In5AlN6 (space group Pmm2) / PBE / volume 15.0 Å³ per atom
monoclinic TaWSi4 (space group C2/m, No. 12), biaxially strained by +1.2% in the (010) plane / PBE / longest Si–X distance (X = first-shell neighbor) 2.716 Å / lattice strain perpendicular to the (010) planes -0.927 %
cubic LaGeAlTiO6 (space group F-43m, No. 216), in the LaSnAlTiO6 lattice / PBEsol / average nearest-neighbour interatomic distance 2.061 Å / average of the 12 shortest interatomic distances from the Ge site 2.711 Å
monoclinic Sn2STe (space group Cm, No. 8) / PBEsol / calculated density 6.075 g/cm3 / average nearest-neighbour interatomic distance 2.909 Å / cell length a 7.389 Å / cell length b 4.265 Å / c-axis lattice parameter 7.316 Å / cell angle beta (conventional cell) 109.7 deg
tetragonal Cd3Hg2Te5 (space group I-4m2, No. 119) / PBEsol / cell length a 4.613 Å / c-axis lattice parameter 32.34 Å / calculated density 6.645 g/cm3 / average nearest-neighbour interatomic distance 2.815 Å
InGa5Te5Se, ultrathin sheet, under an in-plane biaxial strain of +1.5% / PBEsol (remark: doubtful) / EA 3.95 eV
PbCd2SeTe2 (space group Imm2) / r²SCAN / orientationally averaged effective hole mass (harmonic average) 0.686 m0
trigonal mercury sulfide (HgS) (space group P3_121, No. 152) / PBEsol / DOS within ~0.2 eV of EF 0.366 states/eV per atom